Calculated properties

CaMg2Co9 (space group C2/m), Ag_Mg, 1 in 6 / r2SCAN / D(E) averaged from about 0.4 eV below to about 0.4 eV above E_F 0.776 states/eV per atom / spin polarization near E_F -64.72 % / total spin magnetic moment of the cell 45.15 Bohr magnetons / highest spin magnetic moment among all atomic sites 1.921 Bohr magnetons
ScIrRh6 (space group Fm-3m) / optB88-vdW / D(E) averaged from about 0.4 eV below to about 0.4 eV above E_F 0.920 states/eV per atom
TaTiAl2 (space group P4/mmm) / r2SCAN+SOC / D(E) averaged from about 0.4 eV below to about 0.4 eV above E_F 0.601 states/eV per atom
RuIrO4 (space group Cmmm), F_O (next to 2 Ir and 1 Ru), 1 in 16 / mBEEF / D(E) averaged from about 0.4 eV below to about 0.4 eV above E_F 0.456 states/eV per atom